Simulation summary

crystal  space group  functional  mean distance from Se to its 2 nearest neighbours [Å]
As4O2SeS3  P1  r2SCAN+D3(BJ)  2.444